First-principles data

Task: estimate the r²SCAN result for Hf3Ta3GeSi2 in P-62m.
Answer: calculated band gap 0.00 eV

Task: estimate the HSE result for UNi₅Si₃ in No. 123 (remark: doubtful: it includes the strain energy of another functional's geometry).
Answer: energy of formation -0.64 eV/atom